Simulation summary

Q: What does r2SCAN+rVV10 give for the reaction SiH3* → SiH2* + H* (decomposition of an adsorbed fragment; the group's H moves to a surface C atom that is two bonds from its site) at two neighbouring top atoms (C-SiH3 and bare C) on otherwise H-covered diamond(111) (0.88 nm² surface cell)?
A: The length of the new hydrogen–carbon bond in the reaction product is 1.11 angstrom.